Calculated properties

a freestanding (111)-oriented cubic Fm-3m HfO₂ thin film with a thickness of 5 cation layers (2 H₂O adsorbed on each surface per 44 Å² cell) was studied in r2SCAN+rVV10 (remark: not checked against measurements; the film left that phase as it relaxed, and what it became depends on the search), where its mean surface M–(μ_3-OH) distance equals 2.32 angstrom and its mean Bader charge q_B of surface OH species shared by 3 metal centres equals -0.69 e.